Computed values

Formula; Symmetry; Method; Remark; Result
BaAl2; P6/mmm; r²SCAN; -; "EFG Vzz (Ba) -4.25 ×10²¹ V/m²; ηQ(Ba) 0.00; modulus of the barium nuclear quadrupole coupling e²Qq/h 24.2 MHz; max. NQR freq. (Ba) 12.1 MHz; EFG Vzz (Al) 1.86 ×10²¹ V/m²; ηQ(Al) 0.00"
C15H16O4S; P-1, No. 2; r2SCAN+rVV10; -; cell volume per atom 9 Å^3/atom
SrZnNiF6; P-31c; HSE06; -; max abs(m) in Ni atomic spheres 1.76 Bohr magnetons
Y5Bi2Sb2; Cmce; r2SCAN+rVV10; -; "occupation n_5s per Sb atom 1.5; antimony 5s band centre (filled states only, Fermi level at zero) -10.11 eV; occupation n_5p per Sb atom 3.8; antimony 5p band centre (filled states only, Fermi level at zero) -3.38 eV"
MnFeTe4; P2/m, No. 10; r2SCAN+rVV10; -; "3d-projected local density of states at the Fermi level per eV per manganese atom 0.24; 3d-projected local density of states at the Fermi level per eV per iron atom 0.44; 5s-projected local density of states at the Fermi level per eV per tellurium atom 0.012; 5p-projected local density of states at the Fermi level per eV per tellurium atom 0.48"
Sc3Pd3Al2; P63/mcm, No. 193; r²SCAN; -; "real part of the dielectric function at 633 nm -5.1; optical dielectric constant (imaginary part, 633 nm) 17"
K2PrErS4; P2/m, No. 10; r2SCAN+rVV10; 4f levels left out; theoretical bandgap energy 2.5 eV
Rb2Mg(H2P2O7)2·2H2O; P-1, No. 2; r²SCAN; -; "C24 2.9 GPa; C25 3.9 GPa; C26 -3.2 GPa; C34 5.1 GPa; C35 5.2 GPa; C36 2.0 GPa"